[HSE06-D3(BJ)//r2SCAN+rVV10 with a CCSD(T) cluster correction] slab of Ge(110) whose top-layer atoms are each capped with one H, etch step (*Ge)(*GeH)2GeH + HCl(g) → (*Ge)(*GeH)2GeCl + H2(g) (HCl replacing H), 1.36 nm² slab model (remark: r2SCAN+rVV10 missed its lab check on barriers; a state may be no true minimum): transition-state energy relative to the adsorbed products = 2.20 eV
[PBEsol ΔSCF on r2SCAN+rVV10 geometries] OH-terminated m-HfO2(-111) (terminal OH: 2.3 nm⁻², bridging OH: 2.3 nm⁻²), C atom (in C5H6HfO; bonded to H, 2 C and Hf; one of 5 alike) of the adsorbed product of the step (O)2Hf(C5H5)(NMe2)* + H2O → (O)2Hf(C5H5)(OH)* + HNMe2 (earlier: HfCp(NMe2)3 binds at O-H and loses NMe2 as HNMe2, then the grafted group loses NMe2 as HNMe2 to another O-H), surface coverage 0.76 nm⁻² (remark: its lab check passed, but had no case like this; the product may have lower forms): carbon 1s ionisation energy referred to the adsorbate-free surface's vacuum level after calibration against a single measured line = 289.77 eV
[DLPNO-CCSD(T)/CBS//B3LYP-D4 plus ωB97M-V/SMD solvation with no outer waters] the aqueous equilibrium [MoO2(OH)2(H2O)] + C4H6O6 ⇌ [MoO2(C4H5O6)(OH)(H2O)] + H2O, ligand, in any protonation state: L-tartrate (remark: not checked against measurements, and ωB97M-V/SMD's mean absolute error on binding constants is 8.1 log units): log K at 25 °C = 3.7
[B2GP-PLYP-D3(BJ)//ωB97X-D3(BJ)] gaseous TiF2, name: titanium difluoride: vertical ionisation energy (VIE) = 8.08 eV
[ωB97M-V//ωB97X-D3(BJ)] gas-phase dissociation SiH2Me⁺ → SiHMe + H⁺ (remark: not checked against measurements): energy change on dissociation at 0 K = 9.00 eV
[r2SCAN] Cu (Fm-3m), Ta-Cl pair (Ta on Cu's site and Cl on Cu's site), 108-site supercell, 2.48 Å apart, on lattice sites 2.53 Å apart, sharing 4 host neighbours: relaxation volume change ΔV_rel on pairing = -0.3 Å³, maximum host-atom displacement = 0.19 Å, QTAIM atomic charge q(Ta) = 1.21 e, minimum Ta-Cu distance = 2.58 Å, displacement of Ta from the ideal lattice site = 0.05 Å, QTAIM atomic charge q(Cl) = -0.65 e
[HSE06-D3(BJ)//r2SCAN+rVV10] α-cristobalite SiO2(101) with 4.9 Q3 silanols per nm², etch step (*NH)(*O)2SiF + H(g) → (*O)2SiHF + *NH• (H• breaking the Si-N back bond, from the Si side; NH in place of one of the site's O neighbours), A = 1.63 nm² per surface cell (remark: not checked against measurements; the product is barely a minimum): energy change from the separated reactants to the product = 1.68 eV
[r2SCAN+rVV10] bare MgO(100), ligand transfer O* + Hhfac → O-H* + hfac*, which hands hfac to a top Mg atom (originally bonded to 5 O), 1.41 nm² cell (remark: not checked against measurements): energy change from the separated reactants to the product = -2.20 eV
[r2SCAN+rVV10] polar orthorhombic (Pca21) HfO2 with Si on 6.25% of the cation sites, with the dopants filling adjacent cation planes in turn, normal to the polar phase's c axis, stress-free, Hf30Si2O64 cell, uniform polarization reversal with the polar and spacer layers swapping roles (remark: not checked against measurements; another path to the same state is lower): energy barrier to polarisation reversal, ΔEb = 61.1 meV per formula unit
[HSE06-D3(BJ)//r2SCAN+rVV10 with a ωB97M-V cluster correction] H-covered Si(111), reaction SiHCl(g) + H* → SiH2Cl* (insertion in a surface bond) at a surface Si atom, 1.15 nm² cell (remark: not checked against measurements): activation energy from the adsorbed state = 0.08 eV, ΔE‡ relative to separated reactants = -0.46 eV, reverse activation energy = 1.88 eV
[r2SCAN with semicore states] a-InGaZnO4 (low density, 5.24 g/cc), O atom (bonded to 1 In, 1 Ga and 2 Zn at 1.86 to 2.22 Å), non-defective cell, melt-quench realization 2 (remark: such values missed their lab check; a learned potential made the glass): oxygen-17 quadrupolar coupling C_Q = -3.65 MHz
[B3LYP-D4/C-PCM with 12 explicit outer waters] aqueous [Ru(NO3)2(H2O)4]⁺, octahedral, doublet, ligand bound by 2 O; ligand, in any protonation state: nitrate: average Ru–O(ligand) bond length = 2.039 Å, mean Ru–O(H2O) bond length = 2.057 Å, number of hydrogen bonds donated to outer-sphere water molecules = 6, hydrogen-bond number NHB (donor: outer waters, acceptor: solute) = 2
[RPBE] body-centered cubic W, oxygen at an interstitial site (O(i)), minimum-energy geometry along the jump path (remark: the same calculation in PBEsol missed its lab check): relaxation volume = 9.9 Å³
[PBEsol] the fcc Ir(111) / 4 atomic planes of hcp Ru(0001) / fcc Ir(111) junction, listed from the bottom up, strained by up to 0.4%, close-packed rows parallel, the two leads aligned (remark: the same calculation in r2SCAN missed its lab check; an idealized interface): work of adhesion between the Ru and the upper Ir = 5.84 J/m²
[r2SCAN ΔSCF on r2SCAN+rVV10 geometries] Ru(0001) fully covered with fcc-site H, C atom (in C5H9N2, which has no bond to the surface; bonded to H, C and N; one of 2 alike) of reacted 1,3-dimethylimidazol-2-ylidene (turned into C5H9N2 (with H from the slab, with no bond to the surface)), surface coverage 0.99 nm⁻² (remark: not checked against measurements; other products may be lower): initial-state part of the C 1s shift (relative to C bonded to H, C and N in gaseous IMe, after adding the adsorbate-free surface's work function) = 3.18 eV
[r2SCAN] amorphous indium gallium zinc oxide with an atomic ratio of In:Ga:Zn = 2:1:1, O atom (bonded to 2 In and 1 Ga; 3.71 Å from the defect) at interstitial H (charge +1; as a hydroxyl; nearest metals Zn at 2.3 Å, Zn at 2.3 Å, In at 2.6 Å, Ga at 2.8 Å and In at 3.0 Å) (remark: such values missed their lab check; a learned potential made the glass): oxygen-17 quadrupolar coupling C_Q = 4.91 MHz, electric field gradient asymmetry parameter = 0.23
[CCSD(T)//ωB97X-D3(BJ)] gas-phase C2H4⁺ formation via e⁻ + Ru(C2H4)(CO)2 → Ru(CO)2 + C2H4⁺ + 2e⁻ (remark: not checked against measurements): 0 K thermochemical threshold energy = 12.00 eV
[PBE0-D3(BJ)//ωB97X-D3(BJ)] intermediate of the gas-phase silylation Rh(C2H4)2Cp + SiH4 → Rh(C2H4)2(SiH3) + CpH, S = 0, has the new Rh–Si bond and the Rh–C bond to be cleaved, lacks the other reacting bonds (remark: not checked against measurements): 298 K enthalpy referenced to the isolated reactants = 75.8 kJ mol⁻¹
[ωB97M-V//ωB97X-D3(BJ)] gaseous LuMe, name: methyllutetium: ground-state multiplicity = 1
[ωB97X-D3(BJ)] gaseous Zr(NH2)2(NMe2)⁻, singlet, anion of: diamido(dimethylamido)zirconium: ZPVE = 3.453 eV
[PBEsol ΔSCF on HSE06 geometries] monoclinic HfO2(001) on amorphous SiO2, Hf atom (bonded to 6 O at 1.90 to 2.64 Å; 2.5 Å from the defect's centre; 0.8 Å into the monoclinic HfO2 from the interface) at an O vacancy (charge +1; spin moment 1 μB; 2.6 Å into the monoclinic HfO2 from the interface) in a stack (remark: atoms' shifts narrowly missed their lab check; one small model of the interface; includes a move of the unpaired electrons, which photoemission may not show; the frozen core made Hf's shifts 21% too large in test molecules): final-state (screening) contribution to the Hf 4f binding-energy shift with respect to the mean peak position inside the monoclinic HfO2 without the defect = 0.01 eV
[transition-state theory on CCSD(T)//PBE0-D3(BJ)] gas-phase reaction Zr(MeCp)2Me(OMe) + HF → Zr(MeCp)MeF(OMe) + MeCpH (remark: not checked against measurements; the barrier from the reactants' complex may be much higher): log10 of the rate per molecule in s⁻¹ at a co-reactant partial pressure of 100 Pa and 200 °C = -4.4, log10 of the rate per molecule in s⁻¹ at a co-reactant partial pressure of 100 Pa and 300 °C = -3.2, log10 of the rate per molecule in s⁻¹ at a co-reactant partial pressure of 100 Pa and 400 °C = -2.4
[ωB97M-V/SMD//B3LYP-D4 with no outer waters] conversion of [InF2(OH)(H2O)3] (OC-6, S = 0) into [InF2(OH)(H2O)2] (TBPY-5, S = 0) under aqueous conditions, atom balance closed with H2O(liq) (remark: not checked against measurements): standard Gibbs free energy change at 25 °C = 9.6 kJ mol⁻¹
[HSE06] one added water molecule (whole or as two hydroxyls) in amorphous In-Ga-Zn oxide (In:Ga:Zn = 10:1:1), at a site beside a void where it rests at charge 0 as two hydroxyls, with O bonded to In at 2.18 Å, In at 2.29 Å, In at 2.45 Å, and O bonded to Zn at 2.07 Å, In at 2.29 Å, In at 2.44 Å, Fermi level at the conduction band minimum, against water vapour (remark: a learned potential made the glass; not checked against measurements, and a related check on crystals missed; without dispersion; one site in one model; includes a lasting rearrangement of the glass): energy of formation for charge state 0 = -1.21 eV
[LDA] t-phase (P42/nmc) Hf0.5Zr0.5O2 with Y and Ge dopants on 6.25% and 3.12% of the cation sites and compensating vacancies on 1.56% of the O sublattice, no applied stress, one SQS realization with cell contents Zr15Hf14Y2GeO63 (remark: the same calculation in r2SCAN+rVV10 missed its lab check): E − E_Pca2_1 = -22.8 meV per formula unit
[ωB97M(2)//PBE0-D3(BJ)] gas-phase reaction Mo(EtCp)2H2 + NH3 → Mo(EtCp)H2(NH2) + EtCpH (remark: not checked against measurements): ΔH_rxn at 298 K = 245.0 kJ mol⁻¹
[PBEsol ΔSCF on r2SCAN+rVV10 geometries] pristine Rh(111), Cl atom (bonded to Ti, and to 2 Rh of the surface; one of 2 alike) of intact adsorbed TiCl4, surface coverage 1.01 nm⁻² (remark: not checked against measurements): Cl 2p3/2 core-electron binding energy shift (ΔCEBE) relative to Cl bound to Ti in an isolated TiCl4 molecule once the adsorbate-free substrate's work function is added = -1.98 eV
[TASK] missing N atom near the interface of a Si3N4 film on Si(111), distance to interface 2 = 5.1 Å, in a-Si3N4, Si coordination number 3 (remark: one site in one model; shallow levels aren't counted): most stable defect charge state with the Fermi energy at the top of the silicon valence band = 1 e, stable defect charge at the n-type limit of the Si gap (EF = E_CBM) = -1 e
[HSE06-D3(BJ)//r2SCAN+rVV10] LaF3 (0001) surface, reaction La* + THF(g) → La(THF)* at a top La atom (originally bonded to 9 F), A = 1.33 nm² per surface cell (remark: not checked against measurements): reaction energy of the ligand uptake step = -0.92 eV
[PBE0-D3(BJ)//ωB97X-D3(BJ)] the reactant complex of the gas-phase reaction MoF6 + Si(NH2)4 → Mo(NHSi(NH2)3)F5 + HF, singlet; second reactant: a molecular model of an amino group; surface modeled: silicon nitride (remark: not checked against measurements): 298 K enthalpy referenced to the isolated reactants = -57.3 kJ mol⁻¹
[r2SCAN+rVV10] one Sn atom on free-standing monolayer InSe with one Se vacancy in the upper face, where it lands from above: electrons lost by Sn according to Bader charge analysis = 0.09 e, Hirshfeld spin population of Sn, N↑ − N↓ = 0.81 Bohr magnetons, N↑ − N↓ = 2 Bohr magnetons, shortest Sn-In distance = 3.02 Å
[rev-vdW-DF2//r2SCAN+rVV10] amorphous MoO3 slab with a surface OH density of 4.1 per nm², modeling the native oxide on molybdenum, reaction MoCl5 → MoCl4* + Cl* at a full inhibitor layer of aniline (bound by aniline + OH* → C6H6N* + H2O; 2.7 per nm²), slab cell with a surface area of 1.46 nm² (remark: not checked against measurements; a structure isn't fully relaxed; from a constrained structure, not a true saddle; one patch of a glass that a learned potential made): apparent barrier (transition state vs. separated reactants) = -0.70 eV, activation barrier from the adsorbed state = 0.33 eV, change in transition-state energy on inhibition, inhibited minus uninhibited, most favourable site on each surface = 0.04 eV